First-principles data

At the r²SCAN level, $\mathrm{V_{S}}^{×}$ (site 2 of 2) in rhombohedral ordered Hg$_{0.2}$Zn$_{0.8}$S$_{0.4}$Te$_{0.6}$ [R3m] (relative to the pure elements, supercell of 40 atoms) shows a formation energy of 3.88 eV.

At the PBEsol level, monoclinic InGa$_2$BAs$_4$(010) surface [Cm] (d$_{slab}$ = 5.9 Å) shows an electron affinity χ of 4.99 eV.

At the LDA level, monoclinic ZnSbN [Cm] (remark: doubtful: the average over energy may be far from the value at the Fermi level itself, and can even change the other way) shows a near-Fermi-level density of states (DOS, window half-width ≈ 0.4 eV) of 0.194 states/eV per atom.

According to PBEsol, a (110) film of MgHfZrAg (approx. thickness 9 Å, Au instead of the outermost Ag) has a work function of 3.82 eV.

At the SG4 level, $\mathrm{V_{As}}^{×}$ (site 2 of 4) in monoclinic ordered Ga$_{0.625}$Al$_{0.375}$As$_{0.5}$Sb$_{0.5}$ [Cm] (relative to the pure elements, supercell of 32 atoms) (remark: doubtful: it includes the strain energy of another functional's geometry) shows a formation energy of 2.79 eV.

At the SevenNet-0 (machine-learned potential) level, tetragonal V$_3$Cr$_2$ [I4/mmm] shows a formation enthalpy of -0.11 eV per atom.

At the PBEsol level, tetragonal ordered Zr$_{0.5}$Ti$_{0.5}$GeO$_4$ [I$\bar{4}$] shows a formation enthalpy of -2.47 eV per atom.

According to LDA, a neutral S vacancy (next to 4 Cd and 2 Sn) in Cd7SnS2Se6 [P1] (32-atom cell, from the pure elements) (remark: doubtful: it includes the strain energy of another functional's geometry) has a formation energy of 2.07 eV.

According to PBEsol, triclinic Sr$_3$Zn$_3$Ga [P$\bar{1}$] has a K$_0$ of 34 GPa.

According to LDA, MnFe3Si8 [P4/mmm] has a near-Fermi-level density of states (DOS, window half-width ≈ 0.4 eV) of 0.466 states/eV per atom, a largest single-site spin moment (m$_{max}$) of 0.000 Bohr magnetons and a spin polarization near the Fermi level of -2.47 %.

At the PBEsol level, K2Sb2STeSe2 [P1] (remark: doubtful) shows a direction-averaged hole mass m$_h$ (harmonic mean) of 0.426 m0.

At the PBEsol level, the (001) surface of Au2CuSn4 [C2/m] (11.7 Å film) shows a near-Fermi-level density of states (DOS, window half-width ≈ 0.2 eV) of 0.394 states/eV per atom.